Calculated properties

[GGA-PBEsol] SiC3 (#115), biaxially strained by +4.5% in the (001) plane: (001) out-of-plane strain = -1.932 %
[GGA-PBEsol] CuIn5Se8 (#111), biaxially strained by +1% in the (001) plane: (001) out-of-plane strain = -1.083 %
[GGA-PBE] Pb2ZrSnO6 (#107), biaxially strained by +0.5% in the (001) plane: (001) out-of-plane strain = -0.410 %
[GGA-PBEsol] hafnium titanate (#119), biaxially strained by +1.2% in the (001) plane: (001) out-of-plane strain = -1.558 %
[GGA-PBEsol] WGeSi (#107), biaxially strained by -2% in the (001) plane: (001) out-of-plane strain = 0.964 %
[PBE+D3(BJ)] alpha-SnO (P4/nmm), +2.4% biaxial strain in the (001) plane: (001) out-of-plane strain = -1.717 %
[GGA-PBE] ferrous chloride (#136), biaxially strained by -0.8% in the (001) plane (remark: not the ground state): (001) out-of-plane strain = 0.710 %
[GGA-PBEsol] niobium phosphide (#109), biaxially strained by +1.6% in the (001) plane: (001) out-of-plane strain = -1.390 %